Q: What does r²SCAN give for Au3Ag4Pd2 in C2/m?
A: The volume per atom is 16.8 Å3/atom.

Q: What does r²SCAN give for GaZn5Ni6 in P2/m?
A: The interband part of Im ε(ω) at a photon energy of 3 eV is 6.4 and the interband part of Im ε(ω) at a photon energy of 5 eV is 7.8.